First-principles data

* AlN4ScY2 [I-4m2, no. 119]: r²SCAN cell parameter a 4.710 angstrom, lattice constant c 9.014 angstrom, crystal density 5.078 g/cm3, mean NN distance 2.169 angstrom
* C5SiZr4 [R3m, no. 160]: r2SCAN+rVV10 density of states within about 0.2 eV of the Fermi energy 0.540 states/eV per atom
* S2SeTeZn4 [P3m1, no. 156]: GGA-PBEsol (remark: doubtful: the gap is so narrow that the bands may be inverted) directional harmonic mean hole mass ⟨1/mh*⟩⁻¹ 0.266 m₀
* Cs2O6RbRh [Fm-3m, no. 225], +1% biaxial strain in the (001) plane: r²SCAN calculated Eg 0.0 eV